Simulation summary

Q: What does LDA (VWN) give for Ta₂WB₆ [R-3m] (remark: doubtful: it includes the strain energy of another functional's geometry)?
A: The formation energy referenced to the P6/mmm phases of TaB₂ and WB₂ is 7.936 meV per atom.